Calculated properties

When a Cu₂ZnAl₂(100) slab in Pmmn (8.1 Å thick film) is calculated with DFT (PBEsol), the work function φ is 4.62 eV.
We ran DFT (PBEsol) on Ba substituting for W (5-fold site) in La2W2O9 in P-1 (1 in 4) (remark: doubtful: it relaxed to a cell whose proportions differ from the given one's by over 8%) and found that its M_tot per cell is 4 Bohr magnetons and its highest spin magnetic moment among all atomic sites is 0.689 Bohr magnetons.
We ran PBEsol+SOC on beta-Ti3Au in Pm-3n and found that its density of electronic states g(E) within roughly 0.4 eV on either side of the Fermi level is 1.071 states/eV per atom.
We ran DFT-LDA on ordered PdIn₀.₅Al₀.₅ in P4/mmm (remark: doubtful) and found that its average electron speed at the Fermi level is 7.926 10⁵ m/s.
When Cu substituting for Zn (CuZn) (site 3 of 6) in ordered Mg₀.₂₅Zn₀.₇₅S₀.₆₂₅Se₀.₃₇₅ in P3m1 (1/18 substitution) is calculated with hybrid DFT (HSE06), the computed largest gap near EF is 2.425 eV and the computed energy gap between occupied and unoccupied states is 0.000 eV.
When a Cu₈GaAl₂(100) slab in P1̄ (7.1 Å thick film) is calculated with DFT (PBEsol) (remark: doubtful), the density of electronic states g(E) within roughly 0.2 eV on either side of the Fermi level is 0.389 states/eV per atom.
We ran WC on Pd substituting for Li (site 2 of 3) in Li5HF4 in R-3m (1 in 20) (remark: doubtful: it includes the strain energy of another functional's geometry) and found that its substitution energy E_sub is 2.71 eV.
When Ba₃In₂Ge₄ in C2/m is calculated with PET-OMat-S (machine-learned potential), the Voigt–Reuss–Hill shear modulus is 21.66 GPa, the Young's modulus (Voigt–Reuss–Hill average) is 54.23 GPa, the polycrystalline Poisson's ratio ν (Hill average) is 0.252, the isotropic aggregate VP is 3.386 km s⁻¹, the vt (polycrystal) is 1.951 km s⁻¹ and the θD^el is 207.1 K.
We ran AM05 on K₂LiSb in Cmcm (remark: doubtful: it includes the strain energy of another functional's geometry) and found that its formation energy is -0.44 eV per atom.
We ran WC on the (110) surface of Ta4Rh5In in P4/mmm (8.1 Å film) (remark: doubtful: it includes the strain energy of another functional's geometry) and found that its surface energy per unit area is 2.60 J/m^2.
When P substituting for O (PO) in MgH₆Cu₃O₆Cl₂ in P3̄m1 (1/18 substitution) is calculated with DFT (r2SCAN), the M_tot per cell is 8 Bohr magnetons and the highest spin magnetic moment among all atomic sites is 0.704 Bohr magnetons.
We ran DFT-LDA on a Mg₅HfAu₆(100) slab in C2/m (7.0 Å thick film) (remark: doubtful: it includes the strain energy of another functional's geometry) and found that its surface energy per unit area is 1.04 J/m^2.
We ran r²SCAN+rVV10 on Ge substituting for Zn (GeZn) in spinel zinc gallate (1/4 substitution) and found that its substitution energy E_sub is 3.07 eV.
We ran vdW-DF3-opt2 on Ta₆InSn in Pm3̄ and found that its density of electronic states g(E) within roughly 0.4 eV on either side of the Fermi level is 1.141 states/eV per atom.
When a (001) film of ZrIr4Sn6 (about 10 Å thick (on the ordered crystal's own axes)) is calculated with hybrid DFT (HSE06) (remark: doubtful: this k-mesh is coarse for a metal), the work function φ is 4.72 eV.
When a Zr₂PbC MAX phase(112̄0) slab (8.4 Å thick film) is calculated with hybrid DFT (HSE06), the density of electronic states g(E) within roughly 0.2 eV on either side of the Fermi level is 0.396 states/eV per atom.
We ran hybrid DFT (HSE06) on Sb substituting for S (SbS) (next to 1 Hf and 2 Ti) in HfTi₂SnS₈ in C2/m (1/32 substitution) and found that its density of electronic states g(E) within roughly 0.4 eV on either side of the Fermi level is 0.115 states/eV per atom.
When an ordered LaP₀.₂As₀.₈(100) slab in Immm (6.5 Å thick film) is calculated with DFT (r2SCAN), the computed bandgap energy is 0.00 eV.
We ran DFT-LDA on a free-standing 2D crystal of Sb₂CrS₆ in C2/m (1 monolayer) and found that its magnetic moment is 0.23 μB per atom.
When La₃BiS₂ in P3̄m1 is calculated with hybrid DFT (HSE06), the density of electronic states g(E) within roughly 0.2 eV on either side of the Fermi level is 0.361 states/eV per atom.
We ran DFT (PBEsol) on a LaPtGeSi(010) slab in P2₁/m (13.0 Å thick film) and found that its surface energy per unit area is 1.27 J/m^2.
When a Fe₅Pt₄Ni(110) slab in Pmmm (4.3 Å thick film) is calculated with DFT (r2SCAN), the work function φ is 4.76 eV.
When a RbZnP(112̄0) slab in P6₃/mmc (10.1 Å thick film) is calculated with hybrid DFT (HSE06), the electron affinity (EA) is 2.10 eV.
When K3NaP2O6F2 in P-3m1 is calculated with DD-RSH-CAM, the computed largest gap near EF is 9.907 eV and the computed energy gap between occupied and unoccupied states is 9.907 eV.
We ran DFT (r2SCAN) on a neutral Ga interstitial (Gaᵢ) in NbGaF₆ in P312 (calculated in a cell of 24 atoms) and found that its M_tot per cell is 1 Bohr magnetons and its highest spin magnetic moment among all atomic sites is 0.331 Bohr magnetons.
When ZrSe₅ in Cmcm is calculated with vdW-DF2 (remark: without LO-TO splitting), the maximum zone-center phonon frequency (no LO-TO splitting) is 268 cm⁻¹.
When neutral As on the Ga site (AsGa) (site 2 of 3) in In₃Ga₃AlAs₇ in P1 (28-atom cell, μi = μi(pure element)) is calculated with DFT (r2SCAN), the defect formation energy is 2.27 eV.
When ordered V₆Mo₀.₅W₀.₅Mn in I4/mmm is calculated with PET-OMat-S (machine-learned potential), the Voigt–Reuss–Hill shear modulus is 32.28 GPa, the Young's modulus (Voigt–Reuss–Hill average) is 91.85 GPa, the highest Gamma-point phonon wavenumber of the calculated cell is 301.4 cm⁻¹, the mixing energy relative to V₆MoMn and V₆WMn in the P4/mmm structure is -0.187 meV atom⁻¹, the polycrystalline Poisson's ratio ν (Hill average) is 0.423 and the isotropic aggregate VP is 5.557 km s⁻¹.
We ran r²SCAN+SOC on a ZrNb₃CN₃(112̄0) slab in P3m1 (7.6 Å thick film) and found that its density of electronic states g(E) within roughly 0.2 eV on either side of the Fermi level is 0.546 states/eV per atom.
We ran PET-MAD-S 1.6 (machine-learned potential) on In3Al2As5 in C2/m and found that its formation energy is -0.18 eV per atom.
We ran PBEsol+SOC on NiFe in I4₁/amd and found that its density of electronic states g(E) within roughly 0.2 eV on either side of the Fermi level is 1.071 states/eV per atom, its highest spin magnetic moment among all atomic sites is 2.637 Bohr magnetons and its largest magnitude of the atomic orbital moment μL is 0.050 Bohr magnetons. In the lab, Fe0.5Ni0.5 (alloy, Fm-3m) shows an ordered moment of 2.6 μB (for Fe, neutron diffraction and magnetometry).
When Ta₅Cu in P1̄ is calculated with DFT (r2SCAN), the a-axis lattice constant is 3.404 Å, the lattice parameter b is 5.394 Å, the lattice parameter c is 6.186 Å, the calculated density is 15.67 g cm⁻³, the average nearest-neighbor distance is 2.781 Å and the mean interatomic distance between copper and its 14 nearest neighbouring atoms is 2.988 Å.